Computed values

Calculations on CaScGa2 (space group P4/mmm, No. 123) with r²SCAN yield a maximum ρλ over the transport axes of 17.5 ×10⁻¹⁶ Ω m².

With r²SCAN, we obtain for YCoGe (space group Pnma, No. 62) a maximum ρλ over the transport axes of 54.2 ×10⁻¹⁶ Ω m².

With r²SCAN, we obtain for Y2ScAl (space group Imm2) a maximum ρλ over the transport axes of 25.9 ×10⁻¹⁶ Ω m².

With r²SCAN, we obtain for TiZn3 (space group Pmmn) a maximum ρλ over the transport axes of 19.6 ×10⁻¹⁶ Ω m².

With r²SCAN, we obtain for Cr2MnZn (space group P4mm, No. 99) a maximum ρλ over the transport axes of 488 ×10⁻¹⁶ Ω m².

Calculations on HfPd5P (space group P4/mmm, No. 123) with r²SCAN yield a maximum ρλ over the transport axes of 30.0 ×10⁻¹⁶ Ω m².

Calculations on La2MgPt3Al4 (space group P-4m2) with r²SCAN yield a maximum ρλ over the transport axes of 45.0 ×10⁻¹⁶ Ω m².

Calculations on La6Ru2N (space group P2_1/c, No. 14) with r²SCAN yield a maximum ρλ over the transport axes of 45.3 ×10⁻¹⁶ Ω m².